Computed values

When the surface reaction CH₂OH_ads → HCHO_ads + H_ads on Ti₅Si₃(0001), Si/Ti termination is calculated with harmonic transition-state theory on optB88-vdW//rev-vdW-DF2 (remark: the same calculation in rev-vdW-DF2 missed its lab check on barriers; the program warned about an electronic state), the log10 of the forward rate constant in s⁻¹ (200 °C) is 8.0, the log10 of the forward rate constant in s⁻¹ (300 °C) is 8.9, the log10 of the forward rate constant in s⁻¹ (400 °C) is 9.5 and the log10 of the backward rate constant in s⁻¹ (300 °C, per site at unit coverages) is -8.6.
When Ca on Ga's site next to Mn on Ga's site in wurtzite GaN (P63mc) (charge -1, spin 2, about Cs symmetry) is calculated with PBEsol on HSE06 geometries, the net spin on all the Ca atoms is 0.01 electrons, the net spin on all the Ga atoms is 0.16 electrons, the net spin on all the Mn atoms is 3.50 electrons and the net spin on all the N atoms is 0.33 electrons.
We ran DFT (r2SCAN) on diffusion of interstitial Cu in cubic cadmium telluride (path: the lowest for long-range travel, charge +1) (remark: a rival form or path lies close; not checked against measurements) and found that its migration volume (positive if pressure raises the barrier) is -2.5 Å³, its slope of the migration barrier with tensile biaxial strain in the (001) plane (minimum over orientations) is 1 meV/%, its slope of the migration barrier with tensile biaxial strain in the (001) plane (maximum over orientations) is 6 meV/%, its slope of the migration barrier with tensile strain under uniaxial stress along [110] (minimum over orientations) is -11 meV/% and its slope of the migration barrier with tensile strain under uniaxial stress along [110] (maximum over orientations) is 12 meV/%.
When R3m InGaZnO₄ with 11.1% of the Ga atoms replaced by Lu (1.4×10²¹ cm⁻³) (layered Ga/Zn ordering, periodically repeated neutral impurities, r2SCAN lattice of the pure host crystal, spin-orbit coupling not included) is calculated with TASK on r²SCAN geometries (remark: not checked against measurements), the band velocity relative to the undoped band's (corrected for the array's band folding, conduction band, at the level that one electron per dopant would reach) is 1, the spectral weight kept by the unfolded band (conduction band, at the level that one electron per dopant would reach) is 97 %, the share of the band on Lu (conduction band, at the level that one electron per dopant would reach) is 1.0 % and the share of the band on the replaced atom before doping (conduction band, at the level that one electron per dopant would reach) is 2.1 %.
We ran HSE06 on r²SCAN geometries on an O atom (bonded to 4 In; 3.42 Å from the defect) at interstitial H (charge -1; as a hydroxyl; nearest metals In at 2.5 Å, In at 2.7 Å, In at 2.8 Å, Ga at 2.8 Å and Ga at 2.9 Å) in amorphous In-Ga-Zn oxide (In:Ga:Zn = 10:1:1) (remark: such values missed their lab check; a learned potential made the glass; it may ionize in a larger cell; metals trap two of the electrons, and in HSE06 such forms are almost never as stable as charge +1) and found that its quadrupole coupling C_Q of ¹⁷O is 2.71 MHz.
We ran transition-state theory on r²SCAN+rVV10 with PBEsol's prefactor on a single Cr adatom on Rh(111) (remark: this method missed its lab check on barriers; functionals disagree on its spin; the slab's magnetism may be an artefact) and found that its rate per path of hopping in the easiest direction (25 °C) is 4.7e+10 s⁻¹ and its rate per path of hopping in the easiest direction (100 °C) is 1.1e+11 s⁻¹.
We ran LAK on r²SCAN geometries on an In atom (bonded to 5 O; 2.81 Å from the defect) at interstitial H (charge -1; as a hydroxyl; nearest metals Zn at 2.3 Å, In at 2.5 Å, Zn at 2.6 Å, In at 2.8 Å and In at 2.8 Å) in In-Ga-Zn oxide (amorphous, 2:1:3 metal atomic ratio) (remark: such values missed their lab check, which had only other elements; a learned potential made the glass; it may ionize in a larger cell; metals trap two of the electrons, and in HSE06 such forms are almost never as stable as charge +1) and found that its quadrupole coupling C_Q of ¹¹⁵In is -182 MHz.
When polar orthorhombic (Pca21) HfO2 with La on 6.25% of the cation sites and compensating vacancies on 1.56% of the O sites (clamped to the polar phase's (111) plane at +3% biaxial strain, in its own lowest orientation, one quasi-random Hf30La2O63 cell) is calculated with DFT-LDA (remark: not checked against measurements), the energy relative to the polar Pca21 film is 0.0 meV per formula unit.
When the etch step (*Si)2(*SiBr)SiBr + Cl2(g) → (*Si)2SiBrCl + *SiBrCl (Cl2 breaking the Si-Si dimer bond) on dimerized Si(100)-(2×1) with one terminal Si-Br bond per dimer atom (1.18 nm² slab model) is calculated with HSE06-D3(BJ)//r²SCAN+rVV10 (remark: r2SCAN+rVV10 missed its lab check on barriers; a lower path may exist), the activation barrier (from the adsorbed state) is 1.07 eV, the transition-state energy (relative to the separated reactants) is 0.86 eV, the reverse barrier is 1.80 eV and the overall barrier (largest rise from any state to a later one) is 1.07 eV.
When Ru at one Ti site 4.2 Å deep in the TiN(100) slab is calculated with BEEF-vdW on rescaled rev-vdW-DF2 geometries (remark: the same calculation in rev-vdW-DF2 missed its lab check on pure metals), the substitution energy (Ru taken from solid Ru, Ti returned to solid Ti) is 5.10 eV.
When Pb on Zn's site in zinc-blende ZnS (F-43m) (with the pure elements as reservoirs) is calculated with hybrid DFT (HSE06) (remark: not checked against measurements), the formation energy with Fermi level in mid gap is 2.58 eV, the most stable charge with Fermi level in mid gap is 0.00 e, the formation energy with Fermi level at valence band top (charge +2) is 0.73 eV, the formation energy with Fermi level at valence band top (charge +1) is 1.38 eV and the formation energy with Fermi level at valence band top (charge 0) is 2.58 eV.
We ran r²SCAN molecular dynamics on the recoil ejection of OSiCl3 from the surface of α-quartz SiO2(0001) with 9.7 geminal silanols per nm², then modified (OH replaced by Cl: 9.7 per nm²) (kick along the outward normal to the group OSiCl3 as a whole, which has 1 O-Si bond to the surface and whose O lies 2.95 Å below the highest atom, 1.44 nm² cell at 0 K, one trajectory after a recoil of 21.11 eV) and found that its largest displacement in the slab (as the OSiCl3 comes clear) is 1.34 Å.